Calculated properties

* Cd3ZnSn2O8 (Imm2): HSE12s theoretical largest gap near EF 2.367 eV, theoretical HOMO-LUMO energy gap ΔEHL 2.367 eV
* Rb4BeP2, (11-20) film, about 9 Å thick (on the ordered crystal's own axes), with Sn for the outermost Be: HSE06 ionization potential 2.92 eV
* ZrNbMn2 (Fm-3m), (110) surface, film thickness 4.4 Å: HSE06 electron work function 4.00 eV
* CaLaY2Ru (P4/mmm), V_{La}^{0}, pure-element reservoirs, 30-atom supercell: AM05 (remark: doubtful: it includes the strain energy of another functional's geometry) formation energy 2.54 eV